Calculations on Re substituting for Ta in M-YTaO4 in C2/c (1 in 4) with DFT-PBEsol yield a computed gap between the highest occupied and lowest unoccupied levels of 0.538 eV.